| crystal | space group | system | method | remark | IP [eV] | experimental value |
|---|---|---|---|---|---|---|
| KHS | P21/m | (010) surface, 4.9 Å film | PBE | - | 4.97 | - |
| bismite (bismuth sesquioxide) | - | (010) slab, 16.2-Å-thick slab | rSCAN | - | 5.28 | - |
| PbSnTe2(110) surface | P4/mmm | 13.0-Å-thick slab | PBE | - | 4.29 | - |
| Al3P2As | P3m1 | (11-20) surface, 3.9 Å film | LDA | - | 6.05 | - |
| rutile SnO2 | P42/mnm | (001) surface, 8.0 Å film | vdW-DF-cx | - | 6.26 | SnO2 (P42/mnm): ionisation energy = 7.9 eV |
| BaSSe(010) surface | Cc | 7.4-Å-thick slab | PBE | - | 3.80 | - |
| 3C-SiC | F-43m | (110) surface, 6.2 Å film, hydrogen-capped | PBE | - | 5.17 | - |
| hafnium(IV) oxide | - | slab model of the (001) surface, ~8 Å thick, outermost Hf replaced by Si | HSE06@PBE | - | 8.57 | - |
| anatase (titanium(IV) oxide) | - | (110) slab, 6.7-Å-thick slab | LAK | - | 6.87 | TiO2 (anatase, I41/amd): ionisation energy = 7.3 eV (valence band maximum relative to vacuum) |
| zinc monoxide | - | slab model of the (100) surface, ~11 Å thick, outermost Zn replaced by Mg | PBEsol | - | 5.25 | - |
| sinoite (disilicon dinitride oxide) | - | (110) slab, 9.3-Å-thick slab | PBE+D3(BJ) | - | 6.45 | - |
| 3R-MoSSe | R3m | sheet, 2 layers | r²SCAN+rVV10 | doubtful | 5.96 | - |
| ordered Ge0.5Si0.5O2(010) surface | Cmmm | 9.3-Å-thick slab | PBE0@PBE | - | 9.31 | - |
| ferroelectric lithium metaniobate(11-20) surface | R3c | 7.7-Å-thick slab | PBEsol | - | 7.19 | - |
| NaLaS2 | I41/amd | (110) surface, 6.1 Å film | PBEsol | - | 4.35 | - |
| ordered Al0.5Ga0.5P0.5As0.25Sb0.25(010) surface | Cm | 6.0-Å-thick slab | PBEsol | - | 5.20 | - |
| BiSb3Se4Te2 | Pm | atomically thin sheet, 2-layer-thick film | PBE+D3(BJ) | - | 5.20 | - |
| barium monosulfide(11-20) surface | P63/mmc | 8.7-Å-thick slab | r²SCAN | - | 4.29 | BaS (cubic, Fm-3m): ionisation energy = 4.9 eV (298 K, photoelectric threshold) |
| Pt3SSe5 | - | atomically thin sheet | HSE06 | doubtful | 6.15 | - |
| ordered CdS0.5Se0.5(100) surface | Pmn21 | 4.2-Å-thick slab | LDA | - | 6.15 | - |
| ordered Sn0.5Ge0.5O2(010) surface | Cmmm | 13.1-Å-thick slab | PBEsol | - | 7.47 | - |
| Li3SbO4 | I4/mmm | (100) surface, 8.3 Å film | LDA | - | 6.28 | - |
| Ga5InP6(010) surface | Cm | 5.8-Å-thick slab | r²SCAN | - | 5.65 | - |
| HInO2 | Pmn21 | (100) surface, 4.9 Å film | LDA | - | 6.34 | - |
| SiSe2 | I-42d | (110) surface, 12.1 Å film | AM05 | - | 6.13 | - |
| ilmenite-type NaNbO3 | R-3 | (10-11) surface, 17.9 Å film | r²SCAN | - | 6.84 | - |
| AsGa2InP2(010) surface | Cm | 8.0-Å-thick slab | HSE06@PBE | - | 5.60 | - |
| Cs2LiS4V(100) surface | Fddd | 5.8-Å-thick slab | revPBE | - | 3.53 | - |
| wurtzite aluminium arsenide(10-10) surface | - | 13.9-Å-thick slab | PBEsol | - | 5.36 | AlAs (F-43m): ionisation energy = 6 eV |
| ordered Ga0.2Al0.8As(100) surface | I-4 | 18.0-Å-thick slab | PBE | - | 4.96 | - |
| wurtzite AlN | P63mc | (10-10) surface, 13.5 Å film | PBE+D3 | - | 5.66 | AlN (P63mc): ionisation energy = 9.5 eV (air-exposed epitaxial film, unchanged after sputter and anneal, synchrotron ARUPS) |
| antifluorite dilithium oxide(110) surface | - | 14.7-Å-thick slab | PBE+D3(BJ) | - | 4.87 | - |